UCu4Al8 in I4/mmm by PBEsol+SOC → net magnetic moment 0.2 μB per atom
Co2Pt2Ni in Imm2, -2.25% biaxial strain in the (001) plane by GGA-PBEsol → net magnetic moment 1.0 μB per atom
CrGa in Pm-3m by GGA-PBEsol → net magnetic moment 0.0 μB per atom
VAu4 in C2/m, +2.4% shear strain between [010] and [100] by r²SCAN → net magnetic moment 0.0 μB per atom [observed: unstrained VAu4 (phase not stated): saturation moment per atom 0.166 μB (4.2 K, at 44 kOe, ordered by annealing under compression)]
Co3Ni in P63/mmc, -1.6% [1-100] uniaxial strain by GGA-PBEsol → net magnetic moment 1.4 μB per atom
A-Gd2O3, (11-20)-plane biaxial strain: +1.6%, cell clamped out of plane by HSE → net magnetic moment 2.8 μB per atom
FeRh2In in P4/mmm, parallel spin alignment by GGA-PBEsol → net magnetic moment 1.0 μB per atom
MnFe3B4 in Pmm2 by mBEEF → net magnetic moment 0.9 μB per atom